First-principles data

| compound | space group | method | enthalpy of mixing ΔH_mix with respect to pure Im-3m niobium and Im-3m gold [meV per atom] |
|---|---|---|---|
| cubic Nb3Au | Fm-3m | MACE-MPA-0 (machine-learned potential) | 72.82 |